Calculated properties

Within RPBE, Zr segregant at the Al-terminated Rh(111)/α-Al₂O₃(0001) coincidence interface (1 solute per 0.75 nm², 3:1 surface unit cell match, twist angle 30°, Al₂O₃ strain -2.2% and -2.2%) (remark: the same calculation in r2SCAN missed its lab check; an idealized interface, with no sites tried inside the Al2O3; the cell's two interfaces act on each other across the thin layer; a lower structure may exist; a lower, rearranged form isn't counted) is found to have a change in Griffith work of interfacial separation per solute atom (Rice-Wang, negative if embrittling), solute on the rhodium fracture surface of -0.02 eV. Within GGA-PBEsol, Co substituting for Ti at the (131) twin boundary in C54 TiSi2 (one solute atom per 0.73 nm², with a the shortest axis and c the longest) (remark: not checked against measurements) is found to have a Rice-Wang change in work of separation per solute atom, solute at its most stable site on either fracture surface (negative if embrittling) of -0.93 eV. Within r2SCAN meta-GGA, Mo(110)/bcc-Ta(110) (coincidence interface, interfacial solute: Zn) (area per solute 0.63 nm², surface cell ratio 9:8, relative rotation 19.5°, residual Ta strain 1.1% / 1.1%) (remark: this method missed its lab check; an idealized interface, with no sites tried inside the Ta; an atom of the conductor has entered the other material) is found to have a change in Griffith work of interfacial separation per solute atom (Rice-Wang, negative if embrittling), solute on the molybdenum fracture surface of -1.40 eV and a solute-induced change in work of separation, with the solute on the Mo side after fracture of -0.36 J/m2. Ni-site Sn at the [11̄0] symmetric tilt Σ3 (111) grain boundary in CsCl-type NiAl (1 solute atom per 0.57 nm²) was studied in r2SCAN meta-GGA (remark: not checked against measurements; the fracture surfaces are metastable), where its Rice-Wang change in work of separation per solute atom, solute at its most stable site on either fracture surface (negative if embrittling) equals -3.08 eV, its ΔW_sep (solute at its lowest-energy fracture-surface site) equals -0.87 J/m2 and its ΔE_seg,surf vs substitutional site in bulk NiAl, most stable site on either fracture surface, negative if bound equals -4.45 eV.